Computed values

formula; symmetry; system; functional; density of states within about 0.4 eV of the Fermi level [states/eV per atom]
Pt12Pd3Ga; P4/mmm, #123; neutral Pd vacancy (site 1 of 2), periodic cell with 32 atoms; r2SCAN meta-GGA; 1.101